At the optB88-vdW//rev-vdW-DF2 level, an Al5W(10-11) slab (P6_322) (outer planes as cut: W/Al/W/Al at depths of 0.0/0.3/0.6/0.9 Å) (remark: not checked against measurements) shows a work function of 4.17 eV.
At the RPBE level, Ta(100) surface shows a work function of 3.62 eV.
At the GGA-PBEsol level, Mo(110) with a top layer of composition Mo0.75Ru0.25 (remark: the added element's arrangement is assumed) shows a work function of 4.69 eV.
According to GGA-PBEsol, a ruthenium(20-21) slab (P6_3/mmc) (unreconstructed stepped surface, (10-10) terraces with closely spaced top two planes, edge termination second lowest in PBEsol energy, with 6-fold coordinated Ru as its least coordinated atom) (remark: not checked against measurements) has a work function of 4.43 eV. Experimentally, Ru (hexagonal close packed, P63/mmc) has a work function of 4.71 eV.